First-principles data

crystal, case, method, average length of the stretching bonds [Å]
"hydroxylated α-cristobalite SiO₂(101) (single silanols, 4.9 OH/nm²)", "band of the Hf-O stretch of OH bonded to Hf (mixed with the bend of OH bonded to Hf; the 3rd highest in wavenumber of 3 such; 2 modes per cell) at the reacting site before the step Hf-O-H* + GaMe3 → Hf-O-GaMe2* + CH4 (earlier: HfCl4 binds at O-H and loses Cl as HCl, then H2O replaces the grafted group's Cl with OH, releasing HCl (three times)), 1.6 nm² per periodic cell", GGA-PBEsol, 2.028